According to G0W0 from PBEsol, Te2Y3 (space group R-3m) (start: PBEsol) has an electron lifetime at 2 eV (G0W0 on PBEsol) of 3.8 fs, an electron IMFP at 2 eV from PBEsol-based G0W0 of 1.2 nm, a quasihole lifetime at 2 eV from one-shot GW on top of PBEsol of 3.2 fs, a hole inelastic mean free path at 2 eV (G0W0 on top of PBEsol) of 1.0 nm and an electron IMFP at 5 eV from PBEsol-based G0W0 of 0.5 nm.
At the r²SCANh level, KTaS5 (space group P21/c) shows a computed smallest direct band-gap energy Eg,dir of 2.47 eV, a computed band gap with SOC of 2.38 eV, a crystallographic density Dx of 3.78 g/cm³ and a formation energy ΔEcp relative to the most competing phases of -6 meV atom⁻¹.
At the AMSET without the carriers' screening of phonons (r²SCAN's bands fitted to HSE06's, with spin-orbit coupling) level, ordered CuGa0.5Al0.5TeS (space group C2) shows a fraction of electron scattering due to polar phonons in the pure crystal at 900 K of 92 %, an n-type power factor anisotropy at 900 K (AMSET, best-axis peak over worst-axis value at the same doping) of 1.5, a peak n-type thermoelectric power factor S²σ at 900 K along the most favorable axis, from AMSET of 15.9 μW/(cm K²), an n-type electrical conductivity from AMSET at a carrier density of 10¹⁹ cm⁻³ and T = 900 K of 109 S/cm and an AMSET carrier mobility at an n-type doping level of 10¹⁹ cm⁻³ and T = 900 K of 68 cm²/Vs.
According to r²SCAN+rVV10, PdSeY2 (space group Cmcm) has a compression modulus of 88 GPa.
In the lab, CuLaO2 (R-3m) shows a bulk modulus of 154 GPa (delafossite, rhombohedral, powder, high-pressure XRD). According to r²SCAN+rVV10, 3R-CuLaO2 has a compression modulus of 111 GPa.
At the r²SCAN level, La2Pd3Si (space group R-3m) (spin-orbit: if heavy) shows a r2SCAN resistivity of a square wire of width 8 nm at room temperature, including any spin-orbit correction of 46.8 μΩ-cm.
According to r²SCAN+rVV10, a (11-20) slab of perovskite lanthanum tungsten nitride has a surface energy of 1.7 J m⁻².
At the r²SCAN level, Ba4Bi5Sn2 (space group I4/mmm) shows a computed energy band gap of 0.0 eV.